According to HSEsol, Y replacing Zr in zircon-type ZrSiO4 (in its lowest form at each charge) (remark: not checked against measurements) has a transition level above valence band (0/-1) of 0.23 eV, a pressure coefficient of the transition level's height above the valence band (0/-1) of -4 meV/GPa and a pressure coefficient of the transition level's depth below the conduction band (0/-1) of 30 meV/GPa.
At the PBEsol ΔSCF on r²SCAN+rVV10 geometries level, a surface Ir atom (bonded to 9 Ir, and to O of the adsorbate; 0.1 Å above the adsorbate-free surface's top heavy atom) beside intact adsorbed MoO2Cl2 on clean (111) surface of iridium (coverage 0.98 per nm²) (remark: its lab check passed, but had no case like this; partly dissociated, with a bond stretched by over 18%; at best metastable, as a reacted form is lower) shows a core-level Ir 4f7/2 binding energy (from the Fermi level, calibrated to one measured line) of 60.77 eV and a core-level Ir 4f7/2 binding-energy shift (relative to the substrate's own line) of -0.04 eV.
At the PBEsol (partly with r²SCAN force constants) + T-matrix and Boltzmann transport level, interstitial As in C (No. 227) (charge +2, 1 unpaired electron, no free-carrier scattering, 1e20 defects/cm³) (remark: the same calculation in r2SCAN missed its lab check on dopants that give free carriers; leaves out scattering by the defect's spin or reorientation; from a small supercell, whose images affect the defect strongly) shows a lattice thermal conductivity at 300 K (free paths limited by boundaries to 20 nm) of 56.4 W/(m K), a lattice thermal conductivity at 300 K (free paths limited by boundaries to 100 nm) of 127 W/(m K) and a lattice thermal conductivity at 300 K (free paths limited by boundaries to 1000 nm) of 204 W/(m K).
At the r2SCAN meta-GGA level, the extrinsic SF on (111) in AlAs (No. 216) shows an expansion normal to the fault of 0.022 Å and a step in an electron's potential energy across the fault (going towards the cation face) of 0.049 eV.
According to PBEsol ΔSCF on r²SCAN+rVV10 geometries, a surface Mo atom (bonded to 2 O and 10 Mo, and to O of the adsorbate; 1.1 Å below the adsorbate-free surface's top heavy atom) beside intact adsorbed RuCpEt(CO)2 on half-monolayer (2×1) phase of O in triply coordinated sites on Mo(110) (coverage 0.89 per nm²) (remark: its lab check passed, but had no case like this) has a core-level Mo 3d5/2 binding energy (from the Fermi level, calibrated to one measured line) of 228.31 eV and a core-level Mo 3d5/2 binding-energy shift (relative to the substrate's own line) of 0.41 eV.
At the rev-vdW-DF2 level, the reaction CH3C(C)O* → CH3CC* + O* on Si-terminated MnP-type RhSi(011) (axes b < a < c) shows a C-O distance in the transition state (breaking bond) of 2.23 Å, a magnitude of the transition state's imaginary frequency (rigid slab) of 271 cm-1, a net Bader charge on the adsorbate in the transition state of -1.85 e and a zero-point correction to the forward barrier of -0.08 eV.
According to harmonic transition-state theory on rev-vdW-DF2, formation of cyclo[C(CH2CH3)CH2CH2CH2CHCH]* and H* from cyclo[C(CH2CH3)CH2CH2CH2CH2CH]* on the Ru(0001) facet (remark: this method missed its lab check on barriers) has a log10 of the forward rate constant in s⁻¹ (200 °C) of 12.8, a log10 of the forward rate constant in s⁻¹ (300 °C) of 12.8, a log10 of the forward rate constant in s⁻¹ (400 °C) of 12.9, a log10 of the backward rate constant in s⁻¹ (300 °C, per site at unit coverages) of 6.7 and a log10 of the reaction probability per collision from the gas (300 °C) of 0.0.
According to r²SCAN-D4//ωB97X-D3(BJ), gaseous V(OiPr) (name: isopropoxovanadium) (remark: not checked against measurements) has a vertical ionization energy of 6.61 eV, an adiabatic ionization energy of 6.33 eV, a vertical electron affinity of 0.44 eV, an adiabatic electron affinity of 0.51 eV and an anion vertical detachment energy of 0.55 eV.